Task: estimate the r²SCAN result for the Ti-Mn-Al compound TiMnAl (Cmcm, no. 63).
Answer: total magnetic moment per atom 0.60 μB per atom

Q: What does r²SCAN give for Zr<sub>3</sub>GaBiN<sub>2</sub> (zirconium gallium bismuth nitride) (P2<sub>1</sub>/m, no. 11)?
A: The average volume per atom is 16.7 Å^3/atom.

Task: estimate the HSEsol result for ordered Na<sub>0.75</sub>Li<sub>0.25</sub>F (Pm-3m, no. 221).
Answer: calculated band gap 8.94 eV

Task: estimate the r²SCAN result for CaFeB<sub>2</sub> (calcium iron boride) (Pnma, no. 62).
Answer: K<sub>0</sub> 95 GPa

Task: estimate the r2SCAN+U result for Ni<sub>4</sub>MnO<sub>6</sub> (nickel manganese oxide) (C2/m, no. 12).
Answer: total magnetic moment per atom 0.00 μB per atom

Task: estimate the r2SCAN+rVV10 result for MgSi<sub>4</sub>C<sub>4</sub>O (P-3m1, no. 164).
Answer: K<sub>0</sub> 207 GPa

Task: estimate the r²SCAN result for Zr3Zn2Si3 (Pmma).
Answer: K<sub>0</sub> 125 GPa

Q: What does r²SCAN give for a (111) slab of Ti-Nb-Ru compound Ti<sub>16</sub>NbRu<sub>15</sub> (Fm-3m, no. 225)?
A: The surface energy γ is 2.87 J/m^2.